{"formula": "low-density non-crystalline InGaZnO4 (mass density 5.53 g/cm³)", "case": "O atom (bonded to 1 In and 3 Zn; 2.46 Å from the defect) at an O vacancy (charge +2; the missing O was bonded to 2 Ga and 3 Zn; nearest metals Zn at 2.1 Å, Ga at 2.2 Å, Zn at 2.4 Å, Zn at 2.4 Å and Ga at 2.8 Å)", "xc": "DFT (r2SCAN)", "remark": "not checked against measurements; a learned potential made the glass; includes a lasting rearrangement of the glass; without the cell's charged background, about 0.2 eV higher per unit of positive charge; with the core hole its sign may differ", "ΔEB(O 1s, initial state) with respect to the pristine-film O average [eV]": 0.13, "initial-state O 1s core-level binding energy shift relative to the same atom in the defect-free structure [eV]": 0.26}